DFT results

r²SCAN+rVV10 run on hydroxylated α-cristobalite SiO₂(101) (4.9 OH/nm², single silanols), etch step (*O)Si(OH)3 + H2O(g) → *OH + Si(OH)4(g) (H2O breaking the last Si-O back bond, with a neighbouring group of the surface as the proton's relay; once the site has reacted with 2 H2O), 1.63 nm² surface cell finished: length of the new O-H bond in the product (shorter of two) = 0.96 Å, length of the new O-H bond in the product (longer of two) = 0.98 Å